First-principles data

Calculations on hexagonal OsHfGe (P-62m, #189) with r²SCAN yield a compression modulus of 223 GPa.